With r²SCAN+rVV10 with HSE06 band edges, we obtain for Fm-3m MgO(100)/Fm-3m PbS(100), fit 2 a valence offset (film less substrate) of -2.23 eV and a conduction offset (film less substrate) of 4.02 eV.

With r²SCAN+rVV10, we obtain for bilayer ZnC4H2O4(H2O)2 (remark: this method failed a lab check: normal stiffness) a normal stiffness of 115 GPa/nm.

With r2SCAN meta-GGA, we obtain for blue gold (AuIn2) an energy of formation of -0.31 eV per atom. When it is measured, the formation enthalpy is -18 kcal/mol (298.15 K).

With r²SCAN+rVV10, we obtain for Im-3m Nb(110) deposited on Pbca HfO2(010), fit 2 (remark: this method failed a lab check: work of separation) a work of separation of 2.77 J/m².

With r²SCAN+rVV10 with HSE06 band edges, we obtain for C2/c Y2MoO6(010) on P21/m ZrSe3(001), fit 2 a valence offset (film less substrate) of -1.79 eV and a conduction offset (film less substrate) of 0.599 eV.

With r²SCAN+rVV10 with HSE06 band edges, we obtain for R-3m Sb2Te3(0001)/Fm-3m Mg2Si(111) a valence offset (film less substrate) of -0.244 eV and a conduction offset (film less substrate) of -0.570 eV.

With r2SCAN meta-GGA, we obtain for Ba2InTaO6 [Fm-3m] a bulk modulus of 160 GPa.

Calculations on ordered In0.5Ga0.5N [I-42d] with r2SCAN meta-GGA yield an energy of formation of -0.34 eV per atom.

With r²SCAN+rVV10, we obtain for Pnma CaTiO3(100) deposited on P4_2/mnm MgF2(100), fit 2 a work of separation of 1.51 J/m², a shortest distance across of 1.99 Å and an interface dipole of -1.78 eV.

Calculations on Fm-3m YB12(100) deposited on Fm-3m Co(100) with r²SCAN+rVV10 yield a work of separation of 3.71 J/m², a shortest distance across of 1.95 Å and a contact potential of 0.539 eV.

Calculations on Pbcn Mo2C(010) deposited on R-3c AlF3(01-12) with r²SCAN+rVV10 yield a shortest distance across of 2.18 Å and an interface dipole of -1.79 eV.

With r²SCAN with HSE06 band edges, we obtain for the InP(001)–Rh2Si interface (remark: this method failed a lab check: a barrier's change between two contacts on one III–V crystal; this method failed a lab check: a barrier's change between two nitrides or other such compounds on Si or Ge) an electron barrier of 0.437 eV and a hole barrier of 0.899 eV.

Calculations on Pnnm OsAs2(010) deposited on C2/m Ga4GeO8(20-1) with r²SCAN+rVV10 yield a work of separation of 0.312 J/m², a shortest distance across of 1.92 Å and an interface dipole of -0.712 eV.

Calculations on Pnma CaZrO3(001) deposited on P-4m2 AlInP2(100) [zincblende (110)] with r²SCAN+rVV10 yield a work of separation of 1.94 J/m², a shortest distance across of 1.77 Å and an interface dipole of -1.86 eV.

Calculations on Pm-3m HoTl(100) deposited on Ia-3d Y3Al5O12(100) with r²SCAN+rVV10 yield a shortest distance across of 2.17 Å and an interface dipole of 1.02 eV.

With r²SCAN+rVV10 with HSE06 band edges, we obtain for Fm-3m LaN(100)/Fm-3m MgO(100) a valence offset (film less substrate) of 2.89 eV and a conduction offset (film less substrate) of -3.16 eV.

Calculations on I-4 ZnAl2Se4(100) deposited on I-42d CuInSe2(103) with r²SCAN+rVV10 yield a work of separation of 0.531 J/m², a shortest distance across of 2.35 Å and an interface dipole of 0.571 eV.

With r²SCAN+rVV10 with HSE06 band edges, we obtain for Pm-3m HoHg(110) on Ama2 Sr2GeSe4(010) (remark: this method failed a lab check: a barrier's change between two metals on one substrate; 4f levels left out) an electron barrier of 0.133 eV and a hole barrier of 2.50 eV.

Calculations on I-43m Ca4Al6O13(100)/P4mm BaTiO3(100) with r²SCAN+rVV10 with HSE06 band edges yield a valence offset (film less substrate) of -0.369 eV and a conduction offset (film less substrate) of 1.94 eV.

With r2SCAN meta-GGA, we obtain for MgBe2Te3 [Cmc2_1] a shear modulus of 27 GPa and a Young's modulus of 69 GPa.

With r²SCAN+rVV10, we obtain for Pm-3m PdCu3(100) deposited on Pm-3m CuAu3(100) a work of separation of 3.28 J/m², a shortest distance across of 2.45 Å and a contact potential of -0.237 eV.

With r²SCAN+rVV10, we obtain for I-42d CuAlSe2(103) deposited on Fm-3m Rb2Se(111), fit 2 a work of separation of 0.399 J/m², a shortest distance across of 2.20 Å and an interface dipole of 1.37 eV.

With r²SCAN+rVV10 with HSE06 band edges, we obtain for Pnma MoO3(100)/P4_2/nmc HfO2(100) a valence offset (film less substrate) of -1.78 eV and a conduction offset (film less substrate) of -4.89 eV.

Calculations on Dy2FeGa6 [Fm-3m] with r2SCAN meta-GGA (remark: 4f levels left out) yield a calculated band gap of 0.00 eV.